## Tl2ZrF6 in P-3m1, (10-10) surface, 5.3 Å film
vdW-DF3-opt2 results
remark: doubtful: it includes the strain energy of another functional's geometry
γ_surf: 0.2 J/m2

## monoclinic Au3CaSn3 (1 1 0) surface in P21/m, 8.0 Å film
PET-OMAD-S (machine-learned potential) results
γ_surf: 0.6 J/m2

## tetragonal AgTiZr (0 0 1) surface in P4/nmm, 9.3 Å film
SevenNet-l3i5 (machine-learned potential) results
γ_surf: 1.1 J/m2

## orthorhombic AlAu2Ca (1 0 0) surface in Pnma, 7.5 Å film
PET-OMat-S (machine-learned potential) results
γ_surf: 1.0 J/m2

## orthorhombic AuCaGaIn (0 1 0) surface in Cmc21, 10.5 Å film
LDA results
remark: doubtful: it includes the strain energy of another functional's geometry
γ_surf: 0.9 J/m2

## Ti2GaC in R3m, (11-20) surface, 9.1 Å film
PBEsol results
γ_surf: 2.5 J/m2

## orthorhombic O3U (1 0 0) surface in P212121, 13.0 Å film
HSE06 results
γ_surf: 0.6 J/m2

## orthorhombic AlLaZn (1 0 0) surface in Imm2, 6.9 Å film
WC results
remark: doubtful: it includes the strain energy of another functional's geometry
γ_surf: 1.3 J/m2

## Pd2AgCu3 in P4/mmm, (101) surface, 11.4 Å film
PBEsol results
γ_surf: 1.8 J/m2

## B19 IrW (1 1 0) surface, 10.5 Å film
r2SCAN results
γ_surf: 3.5 J/m2

## orthorhombic Al4AuPdY2 (0 1 0) surface in Amm2, 10.9 Å film
WC results
remark: doubtful: it includes the strain energy of another functional's geometry
γ_surf: 1.6 J/m2

## trigonal Be2CaP2 (11-20) surface in P-3m1, 9.3 Å film
rSCAN results
remark: doubtful: it includes the strain energy of another functional's geometry
γ_surf: 0.8 J/m2

## monoclinic Au2Pd6Zr (1 0 0) surface in C2/m, 12.6 Å film
HSE06 results
remark: doubtful: it includes the strain energy of another functional's geometry
γ_surf: 1.5 J/m2

## CoNi4Al5 in C2/m, (100) surface, 11.7 Å film
PET-OMat-S (machine-learned potential) results
γ_surf: 1.9 J/m2

## orthorhombic La2O5Sr2 (0 0 1) surface in Cmce, 10.2 Å film
r2SCAN+D3(BJ)-ATM results
γ_surf: 1.6 J/m2

## trigonal Hf2N (10-10) surface in P-3m1, 8.3 Å film
TM results
remark: doubtful: it includes the strain energy of another functional's geometry
γ_surf: 3.0 J/m2